First-principles data

compound & system & method & remark & relative energy (polar Pca2_1 phase = 0) [meV per formula unit] \\
\hline
orthorhombic Pbca (antipolar) ZrO$_2$ doped with Sn at a 6.25% cation-site fraction and made O-deficient by uncompensated vacancies on 3.12% of O sites & stress-free, one quasi-random Zr30Sn2O62 cell & GGA-PBEsol & not checked against measurements & -7.0 \\
non-polar orthorhombic (Pbcn) Hf0.5Zr0.5O2 with Lu on 3.12% of the cation sites and Ta on 3.12% of the cation sites & stress-free, one quasi-random Hf15Zr15LuTaO64 cell & r2SCAN+rVV10 & not checked against measurements & 82.2 \\
m-phase HfO$_2$ (P21/c) containing indium at 6.25% and niobium at 6.25% of all cations & stress-free, one quasi-random Hf28In2Nb2O64 cell & HSE06 on r2SCAN+rVV10 geometries & not checked against measurements & -61.4 \\
HfO$_2$:Sn (non-polar orthorhombic, Pbcn) with Sn at 3.12% of cation sites and 1.56% uncompensated vacancies on the O sites & stress-free, one quasi-random Hf31SnO63 cell & GGA-PBEsol & not checked against measurements & 64.0 \\
HfO$_2$ in the orthorhombic Pbcn structure with 9.38% Zn on the cation sublattice and 4.69% charge-compensating vacancies on the O sublattice & stress-free, one quasi-random Hf29Zn3O61 cell & r2SCAN+rVV10 & not checked against measurements & 125.0 \\
antipolar orthorhombic (Pbca) HfO2 with Y on 6.25% of the cation sites and F on 3.12% of the anion sites & stress-free, one quasi-random Hf30Y2O62F2 cell & GGA-PBEsol & not checked against measurements & -14.1 \\
tetragonal (P42/nmc) HfO2 with Zr on 25% of the cation sites, with the dopants filling adjacent cation planes in turn, normal to the polar phase's c axis & stress-free, Hf24Zr8O64 cell & r2SCAN+rVV10 & this method missed its lab check & 67.8 \\
ZrO$_2$ in the monoclinic P21/c phase, Sc substituting on 12.5% of cation sites and F on 6.25% of anion sites & stress-free, one quasi-random Zr28Sc4O60F4 cell & HSE06 on r2SCAN+rVV10 geometries & not checked against measurements & -62.0 \\
monoclinic (P21/c) Hf0.5Zr0.5O2 with S on 3.12% of the anion sites & stress-free, one quasi-random Hf16Zr16O62S2 cell & HSE06 on r2SCAN+rVV10 geometries & not checked against measurements & -68.7 \\
P42/nmc tetragonal ZrO$_2$ containing 3.12% tin on the metal sites & stress-free, one quasi-random Zr31SnO64 cell & GGA-PBEsol & the same calculation in r2SCAN+rVV10 missed its lab check & 24.9 \\
HfO$_2$:Al (tetragonal P42/nmc, 12.5 cat.% Al, compensating V_O at 3.12% of O sites, dopants sequentially filling adjacent cation planes ⊥ polar-phase c axis) & stress-free, Hf28Al4O62 cell & r2SCAN+rVV10 & this method missed its lab check; the tetragonal cell is distorted, and is tetragonal only on average & 5.2 \\
monoclinic (P21/c) HfO2 with Ta on 6.25% of the cation sites and N on 3.12% of the anion sites & stress-free, one quasi-random Hf30Ta2O62N2 cell & r²SCAN & not checked against measurements & -70.2 \\